Computed values

formula	system	method	remark	maximum Ta-I bond length within the adsorbate [angstrom]
TaI<sub>5</sub> on Si-terminated TaSi<sub>2</sub>(10-12) with a preadsorbed CH<sub>3</sub> density of 6.5 × 10¹⁴ cm⁻²	simulation cell of 1.53 nm² in the surface plane	rev-vdW-DF2	the surface itself rearranges; an adsorbed state may be short-lived	2.75